DFT results

Rb2 Sb2 Zr1 [Ibam] by HSE06 => computed band gap 0.8 eV
Cu2 Mg1 Se3 Si1 Te1(010) slab [Cm], 12.2 Å thick film by LDA => computed band gap 1.3 eV
S4 Sb6 Te5 [Cm], sheet, 2 monolayers by mBEEF => computed band gap 0.7 eV
Fe4 Hf5 Mo1(110) slab [P4/mmm], 8.8 Å thick film by r²SCAN => computed band gap 0.0 eV